Calculated properties

crystal & space group & case & theory & remark & result \\
\hline
H loss from cyclo[C(O)CH2CHCHCHCHCH2CH]* to the surface, giving cyclo[C(O)CH2CHCHCHCHCHCH]* + H*, on Cu(111) & - & - & harmonic transition-state theory on optB88-vdW//rev-vdW-DF2 & the same calculation in rev-vdW-DF2 missed its lab check on barriers & log10 of the forward rate constant in s⁻¹ (200 °C) 4.6; log10 of the forward rate constant in s⁻¹ (300 °C) 6.1; log10 of the forward rate constant in s⁻¹ (400 °C) 7.2; log10 of the backward rate constant in s⁻¹ (300 °C, per site at unit coverages) 5.8 \\
amorphous In-Ga-Zn oxide (In:Ga:Zn = 1:3:6) & - & Zn atom (bonded to 4 O; to 5 O without the defect; 3.91 Å from the defect) at interstitial H (charge -1; as a hydroxyl; nearest metals Zn at 2.4 Å, Zn at 2.4 Å, In at 2.6 Å, Zn at 2.7 Å and Zn at 2.7 Å) & r2SCAN & not checked against measurements; a learned potential made the glass; metals trap two of the electrons, and in HSE06 such forms are almost never as stable as charge +1; without the cell's charged background, about 0.2 eV higher per unit of positive charge; with the core hole its sign may differ & initial-state Zn 1s binding-energy shift (relative to its element's mean in the defect-free film) 0.26 eV; initial-state Zn 1s binding-energy shift (relative to the same atom without the defect) 0.27 eV \\
CuAu-I ordered In0.5Ga0.5As & - & Vac_As-mediated N_As diffusion, an ordered alloy, path: the lowest for long-range travel along one line, charge +1 & HSE06 & a rival form or path lies close; not checked against measurements & lowest principal value of the saddle's elastic dipole less the ground state's orientation average (positive if it expands the crystal) -8.4 eV; middle principal value of the saddle's elastic dipole less the ground state's orientation average (positive if it expands the crystal) 9.8 eV; highest principal value of the saddle's elastic dipole less the ground state's orientation average (positive if it expands the crystal) 11.7 eV \\
C(CC)CHCH(O)CHCHCH ring adsorbed on Mo(111) & - & - & rev-vdW-DF2 & - & shortest bond from adsorbate C to surface Mo 2.10 Å; shortest bond from adsorbate O to surface Mo 1.93 Å; longest C-C bond length within the adsorbate 1.52 Å; C-O bond length within the adsorbate 1.42 Å \\
the gas-phase dissociative electron attachment e⁻ + AlCl(NMe2)2 → Al(NMe2)2⁻ + Cl & - & - & ωB97M-V//ωB97X-D3(BJ) & not checked against measurements & thermochemical threshold energy at 0 K 4.08 eV \\
cubic diamond (C) & - & substitutional Pd atom, charge -1, 3 unpaired electrons, no free-carrier scattering, 1e20 defects/cm³ & r²SCAN + T-matrix and Boltzmann transport & this method missed its lab check on dopants that give free carriers; leaves out scattering by the defect's spin or reorientation & mean phonon-defect scattering rate from the mass change alone (4 THz) 4.5 ns⁻¹; mean phonon-defect scattering rate from the mass change alone (6 THz) 64 ns⁻¹; mean phonon-defect scattering rate from the mass change alone (8 THz) 860 ns⁻¹; mean phonon-defect scattering rate from the mass change alone (12 THz) 120 ns⁻¹; mean phonon-defect scattering rate from the mass change alone (16 THz) 62 ns⁻¹; mean phonon-defect scattering rate from the mass change alone (24 THz) 76 ns⁻¹ \\
O vacancy defect near the interface of an amorphous SiO2 film with a β-Ga2O3(-201) substrate & - & 1.0 Å into the β-Ga2O3 from interface 1, total charge 0, reaction: the O vacancy + H2 → 2 H on its cations & r2SCAN & one path at one site in one model; a lower spin state wasn't relaxed; not checked against measurements & reaction energy (final less initial state) -3.52 eV \\
[CrF2(OH)(H2O)3] in aqueous solution & - & octahedral, quartet & B3LYP-D4/C-PCM with no outer waters & - & highest harmonic wavenumber 3820 cm-1 \\
bare W(110) versus amorphous Si3N4 with 4.3 NH2 and 4.3 NH per nm² & - & initial uptake of HfCl4 after the inhibitor butyl(dimethylamino)dimethylsilane (100 Pa; a layer with a one-molecule gap in each cell wherever it stays), precursor at 10 Pa & transition-state theory on optB88-vdW//r²SCAN+rVV10 (no better than guessing on published processes) & r2SCAN+rVV10 missed its lab check on sticking probabilities; first steps on ideal surfaces, not a film's selectivity; one patch of a glass that a learned potential made; the slab has a lower form; this approach missed its lab check on selectivity; uptake on Si3N4 may be too high; uptake on W(110) is rough & log10 of the uptake rate on W(110) over that on Si3N4 (150 °C) -0.1; log10 of the uptake rate on W(110) over that on Si3N4 (250 °C) -0.4; log10 of the uptake rate on W(110) over that on Si3N4 (350 °C) -0.9 \\
tetragonal HfO2 & - & N dopant on an O site & G0W0 from r²SCAN + r²SCAN relaxation energies & an unsure finite-size correction; a charge may not be stable; the host's gap may be too narrow; not converged with the cell's size; not checked against measurements & transition level above valence band (+5/+4) 1.80 eV \\
LuNiGa & Pnma & r2SCAN structure, axes b < a < c & LAK & - & ballistic conductance per area (across the (001) plane) 0.348 ×10¹⁵ S/m²; ballistic conductance per area (across the (100) plane) 0.506 ×10¹⁵ S/m²; ballistic conductance per area (across the (010) plane) 0.600 ×10¹⁵ S/m²; ballistic conductance per area (across the (110) plane) 0.595 ×10¹⁵ S/m²; ballistic conductance per area (across the (101) plane) 0.470 ×10¹⁵ S/m²; ballistic conductance per area (across the (011) plane) 0.549 ×10¹⁵ S/m² \\
amorphous MoO3 with 4.1 OH per nm² (a model of molybdenum's native oxide) & - & reaction butanal → C4H7O* + H* (by C-H scission), 1.46 nm² cell, gas at 10 Pa & transition-state theory on HSE06-D3(BJ)//r²SCAN+rVV10 & r2SCAN+rVV10 missed its lab check on sticking probabilities; from a constrained structure, not a true saddle; its electronic state is in doubt; one patch of a glass that a learned potential made; other bonds change too; the product can fall back, so it assumes a further step that takes 1 s; with estimated vibrations & log10 of the net rate per site in s⁻¹, ignoring competing reactions (150 °C) -18.4; log10 of the net rate per site in s⁻¹, ignoring competing reactions (250 °C) -15.1; log10 of the net rate per site in s⁻¹, ignoring competing reactions (350 °C) -12.9; log10 of the net rate per site in s⁻¹, ignoring competing reactions (450 °C) -11.3 \\